DFT results

According to PBE, the (001) surface of MnP-type PdSi in Pnma (6.1 Å film) (remark: doubtful: it includes the strain energy of another functional's geometry) has a surface energy of 1.53 J/m².
At the MEAM (force field) level, tetragonal NiCu in P4/mmm shows a volume of 11.3 Å³ per atom.